Calculated properties

* tetragonal La₅GaGe₂ (I4/mcm, No. 140): r²SCAN Fermi-level density of states 0.74 per eV per atom